| compound | symmetry | system | theory | result |
|---|---|---|---|---|
| HfSSe | - | 2D form | CHGNet 0.3.0 (machine-learned potential) | average in-plane Young's modulus Y2D 24.10 N/m |
| platinum disulphide (PtS2) | - | 2D form, +2% in-plane biaxial strain | PBEsol | electron affinity (EA) 4.64 eV |
| CoPdGeSi | P21 | (001) surface, 4.7 Å film | PBEsol | average distance from each atom to its closest neighbor 2.293 angstrom; geometric slab thickness excluding atomic radii 3.537 angstrom; smallest interatomic separation 2.237 angstrom |
| Sn4Au | C2/c | - | PBEsol | density of states within about 0.4 eV of the Fermi energy 0.411 states/eV per atom |